DFT results

r2SCAN on r2SCAN+rVV10 geometries run on hydroxylated alpha-phase Al₂O₃ (0001) with 15.3 × 10¹⁴ bridging OH groups per cm², C atom (in CH3O3S; bonded to 3 H and S) of the adsorbed product of the step OH* + MeSO3H → O3SMe* + H2O, surface coverage 0.73 nm⁻² (remark: the product may have lower forms) finished: Bader charge of C (ground state) = -0.21 e, Bader charge of C (with the core hole, counting its charge) = -1.22 e, adsorbate's gain of Bader electrons with the core hole (which overstates the charge transfer) = 0.11
r2SCAN on r2SCAN+rVV10 geometries run on Mo(110) with half a monolayer of O adsorbed at three-fold hollows in a (2×1) pattern, C atom (bonded to 3 H and C; one of 2 alike) of intact adsorbed iPrOH, surface coverage 0.89 nm⁻² finished: Bader charge of C (ground state) = -0.04 e
r2SCAN run on 2H-WS2 (P63/mmc), C on S's site next to C on S's site, 2H polytype, at the measured lattice, charge 0, atom: C with 1 C at 1.78 Å and 3 W at 2.03 Å, part of the defect finished: Bader charge of C (ground state) = -0.89 e
r2SCAN on r2SCAN+rVV10 geometries run on bare amorphous InGaZnO4, C atom (bonded to 2 F, and to O and Ga of the surface) of intact adsorbed CF2, coverage 0.86 per nm² (remark: one small patch, and a learned potential made the glass; at best metastable, as a reacted form is lower; a bond of the surface opens) finished: Bader charge of C (ground state) = 1.49 e, Bader charge of C (with the core hole, counting its charge) = 0.67 e, adsorbate's gain of Bader electrons with the core hole (which overstates the charge transfer) = 1.04
r2SCAN on r2SCAN+rVV10 geometries run on dried a-SiO₂ slab with a free OH coverage of 1.4 nm⁻² and strained Si exposed at the surface, C atom (in C5H9O2; bonded to 2 O and C) of reacted tBuCOOH (split into C5H9O2 (on Si) and H (on O)), surface coverage 0.69 nm⁻² (remark: one small patch, and a learned potential made the glass; the surface is metastable, as it has a lower form; other products may be lower; less sure, as electrons probably drifted into a level that the hole pulls down) finished: Bader charge of C (with the core hole, counting its charge) = 0.49 e, adsorbate's gain of Bader electrons with the core hole (which overstates the charge transfer) = 0.12
r2SCAN on r2SCAN+rVV10 geometries run on bare Ir(111), C atom (in C2H6NSi; bonded to 3 H and N; one of 2 alike) of reacted SiH3(NMe2) (split into C2H6NSi (on Ir) and 3 × H (on Ir)), coverage 0.98 per nm² (remark: other products may be lower) finished: Bader charge of C (ground state) = 0.44 e
r2SCAN on r2SCAN+rVV10 geometries run on bare RuAl(110), C atom (bonded to 3 H and C; 3.3 Å above the adsorbate-free surface's top heavy atom; one of 3 alike) of intact adsorbed Si(OEt)4, coverage 1.00 per nm² (remark: at best metastable, as a reacted form is lower) finished: Bader charge of C (ground state) = 0.08 e, Bader charge of C (with the core hole, counting its charge) = -1.11 e, adsorbate's gain of Bader electrons with the core hole (which overstates the charge transfer) = 0.49
r2SCAN on r2SCAN+rVV10 geometries run on clean monoclinic ZrO₂(1̄11) surface, C atom (in C2H6N; bonded to 3 H and N; 1.5 Å above the adsorbate-free surface's top heavy atom) of the adsorbed product of the step SiMe3(NMe2) → SiMe3* + NMe2*, surface coverage 0.75 nm⁻² (remark: the product may have lower forms) finished: Bader charge of C (ground state) = 0.32 e, Bader charge of C (with the core hole, counting its charge) = -0.79 e, adsorbate's gain of Bader electrons with the core hole (which overstates the charge transfer) = 0.21
r2SCAN on r2SCAN+rVV10 geometries run on gaseous N,N'-diisopropylacetamidine (HiPr-amd), C atom (bonded to H, N and 2 C; C-N 1.45 Å, C-C 1.52 to 1.53 Å), isolated molecule finished: Bader charge of C (ground state) = 0.44 e, Bader charge of C (with the core hole, counting its charge) = -0.71 e
r2SCAN on r2SCAN+rVV10 geometries run on adsorbate-free Al (111) facet, C atom (bonded to 3 H and C) of intact adsorbed acetic acid, surface coverage 0.91 nm⁻² finished: Bader charge of C (ground state) = 0.03 e, Bader charge of C (with the core hole, counting its charge) = -1.10 e, adsorbate's gain of Bader electrons with the core hole (which overstates the charge transfer) = 0.37
r2SCAN on r2SCAN+rVV10 geometries run on adsorbate-free W (110) facet, C atom (in CH3In; bonded to 3 H and In) of reacted InMe3 (split into CH3In (on W) and 2 × CH3 (on W)), surface coverage 0.88 nm⁻² (remark: other products may be lower; a charge-transfer final state, so the main line may lie higher) finished: Bader charge of C (with the core hole, counting its charge) = -1.19 e, adsorbate's gain of Bader electrons with the core hole (which overstates the charge transfer) = 0.87
r2SCAN on r2SCAN+rVV10 geometries run on surface-hydroxylated bixbyite-structured Y₂O₃(111) bearing 3.1 bridge-bonded OH per nm², C atom (in C6H6N; bonded to H and 2 C, and to Y of the surface; one of 2 alike) of the adsorbed product of the step OH* + aniline → NHPh* + H2O, surface coverage 0.52 nm⁻² (remark: the product may have lower forms) finished: Bader charge of C (ground state) = -0.16 e, Bader charge of C (with the core hole, counting its charge) = -1.30 e, adsorbate's gain of Bader electrons with the core hole (which overstates the charge transfer) = 0.18
r2SCAN on r2SCAN+rVV10 geometries run on (111) surface of TiN with a full oxygen overlayer where the next nitrogen layer would lie and hydrogen on every third oxygen atom, C atom (bonded to 3 C) of intact adsorbed benzaldehyde, surface coverage 1.08 nm⁻² (remark: an idealized termination; a bond of the surface opens) finished: Bader charge of C (ground state) = 0.02 e, Bader charge of C (with the core hole, counting its charge) = -1.24 e, adsorbate's gain of Bader electrons with the core hole (which overstates the charge transfer) = 0.66
r2SCAN on r2SCAN+rVV10 geometries run on (1̄11)-oriented monoclinic HfO₂ after surface hydroxylation (2.3 × 10¹⁴ terminal and 2.3 × 10¹⁴ bridging OH groups/cm²), C atom (bonded to 2 H, C and Ru) of intact adsorbed (2,4-dimethylpentadienyl)(ethylcyclopentadienyl)ruthenium, surface coverage 0.76 nm⁻² finished: Bader charge of C (ground state) = -0.13 e, Bader charge of C (with the core hole, counting its charge) = -1.20 e, adsorbate's gain of Bader electrons with the core hole (which overstates the charge transfer) = 0.09
r2SCAN on r2SCAN+rVV10 geometries run on bare NiSi(010), in the setting Pnma, whose b is the shortest axis, C atom (in C8H13Pt; bonded to 3 H and C) of reacted Pt(MeCp)Me3 (split into C8H13Pt (on Si) and CH3 (on Si)), coverage 0.89 per nm² (remark: the thin slab distorts; the surface is metastable, as it has a lower form; other products may be lower) finished: Bader charge of C (ground state) = 0.17 e
r2SCAN on r2SCAN+rVV10 geometries run on adsorbate-free CoSi₂(111) cut to expose an intact Si-Co-Si sandwich layer, C atom (bonded to 2 H and 2 C) of intact adsorbed EtCOOH, surface coverage 0.91 nm⁻² (remark: at best metastable, as a reacted form is lower; the hole is probably overscreened in this small cell; a charge-transfer final state, so the main line may lie higher) finished: Bader charge of C (with the core hole, counting its charge) = -1.06 e, adsorbate's gain of Bader electrons with the core hole (which overstates the charge transfer) = 0.57
r2SCAN on r2SCAN+rVV10 geometries run on adsorbate-free Ru (0001) facet, C atom (in C6H7; bonded to 3 H and C) of reacted Pt(MeCp)Me3 (split into C2H6Pt (on Ru), C6H7 (on Ru) and CH3 (on Ru)), surface coverage 0.99 nm⁻² (remark: other products may be lower) finished: Bader charge of C (ground state) = 0.01 e, Bader charge of C (with the core hole, counting its charge) = -1.13 e, adsorbate's gain of Bader electrons with the core hole (which overstates the charge transfer) = 0.72
r2SCAN on r2SCAN+rVV10 geometries run on gaseous iodoethane (EtI), C atom (bonded to 3 H and C), single molecule in vacuum finished: Bader charge of C (ground state) = 0.01 e, Bader charge of C (with the core hole, counting its charge) = -1.10 e
r2SCAN on r2SCAN+rVV10 geometries run on clean MgO(100) surface, C atom (in C2H3O2; bonded to 2 O and C) of reacted acetic acid (split into C2H3O2 (on Mg) and H (on O)), surface coverage 0.71 nm⁻² (remark: other products may be lower; less sure, as electrons probably drifted into a level that the hole pulls down) finished: Bader charge of C (with the core hole, counting its charge) = 0.45 e, adsorbate's gain of Bader electrons with the core hole (which overstates the charge transfer) = 0.23
r2SCAN on r2SCAN+rVV10 geometries run on bare NiAl(110), C atom (bonded to O and W; one of 4 alike) of intact adsorbed W(CO)6, coverage 1.08 per nm² (remark: at best metastable, as a reacted form is lower) finished: Bader charge of C (ground state) = 0.80 e, Bader charge of C (with the core hole, counting its charge) = 0.15 e, adsorbate's gain of Bader electrons with the core hole (which overstates the charge transfer) = 0.99, range of the initial-state C 1s shifts over the like atoms (highest less lowest) = 0.15 eV
r2SCAN on r2SCAN+rVV10 geometries run on hydroxylated wurtzite ZnO(0001), with 5.6 bridging OH per nm², C atom (in C5H7O2; bonded to 3 H and C; one of 2 alike) of reacted acetylacetone (enol) (split into C5H7O2 (on Zn) and H (on O)), coverage 0.92 per nm² (remark: the slab has an unscreened polarization field; other products may be lower) finished: Bader charge of C (ground state) = 0.01 e, Bader charge of C (with the core hole, counting its charge) = -1.11 e, adsorbate's gain of Bader electrons with the core hole (which overstates the charge transfer) = 0.13, range of the initial-state C 1s shifts over the like atoms (highest less lowest) = 0.05 eV
r2SCAN run on 4H-silicon carbide, As_Si-O_C complex, 4H structure, charge state +1, at the carbon site coordinated by 4 Si at 1.88 to 1.90 Å and the silicon site coordinated by 4 C at 1.88 to 1.89 Å finished: Bader charge of C (mean over 2 atoms 3.5 Å from the defect's centre) = -2.74 e, Bader charge of C (mean over 2 atoms 3.7 Å from the defect's centre) = -2.73 e, Bader charge of Si (mean over 2 atoms 4.2 Å from the defect's centre) = 2.73 e
r2SCAN on r2SCAN+rVV10 geometries run on OH- and H-passivated Si(100)-2×1 (one of each per dimer, OH lining one side of the row and H the other), C atom (in C2HF3O2; bonded to 2 O and C, and to Si of the surface) of reacted CF3COOH (inserted into a surface Si-Si bond), surface coverage 0.85 nm⁻² (remark: other products may be lower) finished: Bader charge of C (ground state) = 0.61 e, Bader charge of C (with the core hole, counting its charge) = -0.14 e, adsorbate's gain of Bader electrons with the core hole (which overstates the charge transfer) = 0.35
r2SCAN on r2SCAN+rVV10 geometries run on bare Ge(100) p(2×2) surface with tilted dimers, C atom (bonded to 3 H and O) of intact adsorbed MeOH, surface coverage 0.78 nm⁻² (remark: less sure, as electrons probably drifted into a level that the hole pulls down) finished: Bader charge of C (with the core hole, counting its charge) = -0.64 e, adsorbate's gain of Bader electrons with the core hole (which overstates the charge transfer) = 0.23
r2SCAN run on β-Si3N4 (P63/m), C on N's site next to C on N's site, charge 0, on the N site with 3 Si at 1.73 Å, atom: C with 1 C at 1.70 Å and 3 Si at 1.88 Å, part of the defect finished: Bader charge of C (ground state) = -2.05 e
r2SCAN on r2SCAN+rVV10 geometries run on gaseous methane (CH4), C atom (bonded to 4 H), single molecule in vacuum finished: Bader charge of C (ground state) = -0.06 e, Bader charge of C (with the core hole, counting its charge) = -1.16 e
r2SCAN run on OsAl (Pm3̄m), V_Al–C complex, C coordinated by 4 Os and 1 Al finished: Bader charge of C = -0.95 e, Bader volume of C = 9.1 Å³